Calculated properties

Q: What does r2SCAN meta-GGA give for CaRuPb2O6 [R-3] (under uniaxial strain of +4.5% in the [1-100] direction)?
A: The unit cell dimension c is 13.46 Å, the density is 7.725 g/cc, the avg. NN distance r_NN is 2.066 Å, the shortest center-to-vertex distance in the O coordination polyhedron is 1.912 Å, the maximum distance from O to its first-shell neighbors is 1.950 Å and the mean transverse normal strain is -1.362 %.

Q: What does HSE03 give for CaCo2As2 [I4/mmm] (on the lattice of YCo2As2)?
A: The magnetic moment per atom is 0.36 μB per atom.

Task: estimate the HSE06+D3 result for C2Cl4N3P [Cmcm] (under an applied pressure of 1.5 GPa).
Answer: maximum distance from N to its first-shell neighbors 1.330 Å and volume strain ε_V -11.32 %

Task: estimate the PET-OMAD-S (machine-learned potential) result for dialuminum triselenide [I41md].
Answer: shear modulus (VRH average) 18.51 GPa, VRH Young's modulus 44.90 GPa, c11 69.77 GPa, c12 8.08 GPa, c13 11.15 GPa and c33 40.28 GPa